Simulation summary

Y4Se3S [Pm-3m], Ti substituting for Y (next to 6 Se), 1 in 16 by DFT-r2SCAN (remark: doubtful) -> substitution energy E_sub 2.10 eV
HfZr4MoN6 [P3m1], Pb substituting for Zr (site 1 of 4), 1 in 16 by DFT-PBEsol -> substitution energy E_sub 5.96 eV
Sr2SnO4 [P42/ncm], Y substituting for Sr, 1 in 8 by r2SCAN+D3(BJ) -> substitution energy E_sub 0.40 eV
magnesium cadmium tin oxide (MgCd3Sn2O8) [Imm2], In_Sn, substituted fraction x = 1/4 by DFT-r2SCAN -> substitution energy E_sub 1.75 eV
wolframite-type ScTaO4 [P2/c], Lu substituting for Sc, 1 in 4 by DFT-r2SCAN -> substitution energy E_sub -0.10 eV
PtTeCl2 [P2_1/m], Bi_Pt, substituted fraction x = 1/8 by DFT-HSE06 (remark: doubtful: it includes the strain energy of another functional's geometry) -> substitution energy E_sub 0.83 eV
RbH2OF [Pnma], Cl substituting for F, 1 in 8 by PBEsol+D3 (remark: doubtful: it includes the strain energy of another functional's geometry) -> substitution energy E_sub 2.06 eV
vanadium cobalt silicide (VCo2Si3) [R3m], Ni_Co (next to 7 Si and 1 V), substituted fraction x = 1/8 by DFT (LDA) (remark: doubtful: it includes the strain energy of another functional's geometry) -> substitution energy E_sub -0.01 eV
LiBaPO4 [Cc], Sb substituting for P, 1 in 6 by vdW-DF-cx (remark: doubtful: it includes the strain energy of another functional's geometry) -> substitution energy E_sub 6.09 eV
W2S3Se [P3m1], P substituting for Se, 1 in 4 by DFT (LDA) (remark: doubtful: it includes the strain energy of another functional's geometry) -> substitution energy E_sub 1.15 eV
chalcopyrite zinc tin arsenide, Pt_Sn, substituted fraction x = 1/8 by DFT-HSE06 (remark: doubtful) -> substitution energy E_sub 1.39 eV
vanadium molybdenum antimonide (VMoSb4) [Cm], W_Mo, substituted fraction x = 1/6 by DFT-PBEsol -> substitution energy E_sub 0.68 eV
chalcopyrite silver indium sulfide, Ti_In, substituted fraction x = 1/10 by PET-OMat-S (machine-learned potential) -> substitution energy E_sub -1.42 eV
barium zirconate [I4/mcm], Pt_Zr, substituted fraction x = 1/8 by DFT-HSE06 (remark: doubtful) -> substitution energy E_sub 9.13 eV
Mg-Au-Zn-Al compound MgAu4Zn2Al [R-3m], Si_Al, substituted fraction x = 1/4 by DFT-PBEsol -> substitution energy E_sub 1.39 eV
yttrium silicide (Y5Si3) [P6_3/mcm], Al_Si, substituted fraction x = 1/12 by PET-OMat-S (machine-learned potential) -> substitution energy E_sub 1.13 eV
indium gallium aluminum antimonide (InGaAlSb3) [P3m1], Pb_In (site 1 of 2), substituted fraction x = 1/6 by DFT-HSE06 (remark: doubtful: it includes the strain energy of another functional's geometry) -> substitution energy E_sub 1.34 eV
pyrite-type platinum pernitride, Ni_N, substituted fraction x = 1/16 by rVV10 (remark: doubtful: it includes the strain energy of another functional's geometry) -> substitution energy E_sub 3.36 eV
niobium diselenide [P6_3/mmc], S_Se (site 2 of 2), substituted fraction x = 1/32 by DFT-r2SCAN (remark: doubtful: it includes the strain energy of another functional's geometry) -> substitution energy E_sub -0.54 eV
Mg-Y-Ni compound Mg3YNi8 [R3m], Ca_Mg (next to 4 Mg and 12 Ni), substituted fraction x = 1/12 by vdW-DF (remark: doubtful: it includes the strain energy of another functional's geometry) -> substitution energy E_sub -0.13 eV
Ti2Pd2Ni2InAl [P-4m2], Li substituting for Pd, 1 in 8 by MACE-MPA-0 (machine-learned potential) -> substitution energy E_sub 1.11 eV
NbTaCAs [P-3m1], Si_As, substituted fraction x = 1/8 by r2SCAN+SOC -> substitution energy E_sub 0.59 eV
Hg3AsS4Br [P6_3mc], In_Hg, substituted fraction x = 1/12 by DFT-HSE06 (remark: doubtful: it includes the strain energy of another functional's geometry) -> substitution energy E_sub 0.25 eV
Ga2Se2Te [I4_1md], Hg_Ga, substituted fraction x = 1/16 by r2SCAN+rVV10 (remark: doubtful: it includes the strain energy of another functional's geometry) -> substitution energy E_sub 1.82 eV